Computed values

| compound | symmetry | system | method | calculated VBM–CBM gap [eV] | experimental value |
|---|---|---|---|---|---|
| Cd5Se2Te3 | I-4m2 | at 2 GPa | PBE | 0.54 | CdSe0.4Te0.6 (alloy) at ambient pressure: band gap 1.32 eV (minimum of gap versus composition) |